{"compound": "(0001)-oriented β-Si3N4 with 6.0 NH2 and 6.0 NH surface species per nm²", "system": "band of the bend of NH bonded to two Si (the higher in wavenumber of 2 such; one mode per cell) at the reacting site after the step Ru(chd)(CO)3 → Ru(chd)(CO)2* + CO (chd = 1,3-cyclohexadiene), computational cell 1.5 nm² in area", "method": "r2SCAN+rVV10", "remark": "such values missed their lab check in r2SCAN+rVV10; the product may have lower forms", "band position (harmonic approximation) [cm-1]": 1194}
{"compound": "initially bare (110)-oriented rutile GeO2 after replacement of 2.8 × 10¹⁴ O atoms/cm² with 2 Cl per atom removed", "system": "periodic surface cell, 1.07 nm² in area", "method": "r2SCAN+rVV10", "remark": "sensitive to the slab's thickness", "average Bader charge on added Cl atoms coordinated to 2 Ge [e]": -0.50, "mean Cl-Ge bond length for added chlorine bonded to 2 Ge [angstrom]": 2.312}